Calculated properties

## Co2ZnB in No. 12
r²SCAN+rVV10 results
largest atomic magnetic moment: 1.27 Bohr magnetons
magnetization: 0.00 T
absolute value of the spin polarization at EF: 0.00 %
ferromagnetic stabilization energy relative to the lowest competing magnetic order: -21 meV per magnetic atom

## NdCoGaH in No. 129
r2SCAN results
remark: 4f moments left out
largest atomic magnetic moment: 1.40 Bohr magnetons
magnetization: 0.00 T
absolute value of the spin polarization at EF: 0.00 %
ferromagnetic stabilization energy relative to the lowest competing magnetic order: -60 meV per magnetic atom

## CaGd2Te4 in P2/m
r²SCAN+rVV10 results
remark: the magnetic order is undecided
largest atomic magnetic moment: 7.03 Bohr magnetons
magnetization: 0.00 T
ferromagnetic stabilization energy relative to the lowest competing magnetic order: -1 meV per magnetic atom

## Ce3Pd4Si4 in No. 71
r2SCAN results
largest atomic magnetic moment: 0.91 Bohr magnetons
magnetization: 0.00 T
absolute value of the spin polarization at EF: 0.00 %
ferromagnetic stabilization energy relative to the lowest competing magnetic order: -25 meV per magnetic atom

## RaV4O8 in No. 12
r²SCAN+U results
remark: the magnetic order is undecided
largest atomic magnetic moment: 1.43 Bohr magnetons
magnetization: 0.36 T
ferromagnetic stabilization energy relative to the lowest competing magnetic order: 0.0 meV per magnetic atom

## MnCo5Ga2 in No. 123
r2SCAN results
largest atomic magnetic moment: 3.32 Bohr magnetons
magnetization: 1.28 T
absolute value of the spin polarization at EF: 2 %
ferromagnetic stabilization energy relative to the lowest competing magnetic order: 64 meV per magnetic atom

## La2MgCrO6 in No. 2
r2SCAN results
remark: the magnetic order is undecided
largest atomic magnetic moment: 1.62 Bohr magnetons
magnetization: 0.20 T
ferromagnetic stabilization energy relative to the lowest competing magnetic order: -3 meV per magnetic atom

## K2MnO4 in Pnma
r2SCAN results
remark: the magnetic order is undecided
largest atomic magnetic moment: 0.75 Bohr magnetons
magnetization: 0.10 T
ferromagnetic stabilization energy relative to the lowest competing magnetic order: 1 meV per magnetic atom

## FeNiP in P-62m
r2SCAN results
largest atomic magnetic moment: 2.63 Bohr magnetons
magnetization: 0.00 T
absolute value of the spin polarization at EF: 0.00 %
ferromagnetic stabilization energy relative to the lowest competing magnetic order: -65 meV per magnetic atom

## HgMnCl4 in No. 166
r²SCAN+rVV10 results
remark: the magnetic order is undecided
largest atomic magnetic moment: 4.48 Bohr magnetons
magnetization: 0.40 T
ferromagnetic stabilization energy relative to the lowest competing magnetic order: 0.0 meV per magnetic atom

## Ni8Pt in No. 139
r2SCAN results
largest atomic magnetic moment: 0.87 Bohr magnetons
magnetization: 0.76 T
absolute value of the spin polarization at EF: 76 %
ferromagnetic stabilization energy relative to the lowest competing magnetic order: 65 meV per magnetic atom

## Ta2Mn3Si in No. 194
r2SCAN results
largest atomic magnetic moment: 2.00 Bohr magnetons
magnetization: 0.00 T
absolute value of the spin polarization at EF: 0.00 %
ferromagnetic stabilization energy relative to the lowest competing magnetic order: -20 meV per magnetic atom

## nickel niobate in No. 2
r²SCAN+U results
remark: the magnetic order is undecided
largest atomic magnetic moment: 1.70 Bohr magnetons
magnetization: 0.21 T
ferromagnetic stabilization energy relative to the lowest competing magnetic order: 0.0 meV per magnetic atom

## YMgCo2Ni2 in No. 44
PBEsol results
largest atomic magnetic moment: 1.12 Bohr magnetons
magnetization: 0.35 T
absolute value of the spin polarization at EF: 57 %
ferromagnetic stabilization energy relative to the lowest competing magnetic order: 10 meV per magnetic atom

## Fe48CuSn15 in No. 42
r2SCAN results
largest atomic magnetic moment: 2.83 Bohr magnetons
magnetization: 1.65 T
absolute value of the spin polarization at EF: 19 %
ferromagnetic stabilization energy relative to the lowest competing magnetic order: 35 meV per magnetic atom

## Mg3CrV16O36 in No. 1
r²SCAN+U results
remark: the magnetic order is undecided
largest atomic magnetic moment: 3.01 Bohr magnetons
magnetization: 0.00 T
ferromagnetic stabilization energy relative to the lowest competing magnetic order: 0.0 meV per magnetic atom